* Zn4IrY (F-43m), neutral V(Ir) defect, 24-atom supercell: GGA-PBEsol (remark: doubtful) net magnetic moment of the simulation cell (spin only) 1 μ_B
* HfSi2 (C2/c), Al(Hf) defect, on 1 of 10 sublattice sites: HSE ΔE_sub 3.82 eV
* ordered Ga0.75Al0.25As (P3m1), Bi(As) defect (site 1 of 4), on 1 of 16 sublattice sites: PET-OMat-S+D3(BJ) (machine-learned potential) ΔE_sub 1.27 eV
* Zn7CdS6Se2 (P1), Te(Se) defect (next to 4 Zn), on 1 of 4 sublattice sites: r2SCAN+SOC (remark: doubtful: it includes the strain energy of another functional's geometry) ΔE_sub 0.94 eV
* Sn2CaSrO6 (Pmn21), Cl(O) defect (site 4 of 4), on 1 of 24 sublattice sites: r²SCAN calculated width of the largest electronic gap close to E_F 2.443 eV, calculated HOMO-LUMO gap 0.000 eV
* ZnHf2C (P21/m), neutral Hf(i) defect, 32 atoms per supercell, pure elements as reference: GGA-PBEsol defect formation enthalpy ΔH_f 2.38 eV
* Ir3Ru (Pm-3m), (111)-oriented surface, 6.6 Å thin film: r2SCAN+SOC γ_surf 2.53 J m-2
* Zr2O2TeS (Imma): MACE-MPA-0+D3(BJ) (machine-learned potential) (remark: doubtful: the cell and its end members may not have kept one structure) mixing enthalpy with respect to P4/nmm ZrOTe and P4/nmm ZrOS 70.77 meV atom⁻¹
* GaCuZr (Pnma), Li(Cu) defect, on 1 of 8 sublattice sites: GGA-PBEsol density of states N(E) averaged over approximately E_F ± 0.4 eV 0.695 states/eV per atom
* ZrCaO3, (010)-cut slab, ≈10-Å-thick layer with the outermost Ca substituted by Zn, indices in the ordered crystal's lattice basis: HSE calculated E_g^dir 3.881 eV
* Ti5Cr (Cmmm): MACE-MPA-0 (machine-learned potential) minimum optical phonon frequency ω_min at the Γ point (imaginary modes negative) 92.73 cm^-1
* HfNiGe (F-43m), neutral Ni interstitial, 24-atom cell: HSE calculated width of the largest electronic gap close to E_F 0.214 eV, calculated HOMO-LUMO gap 0.214 eV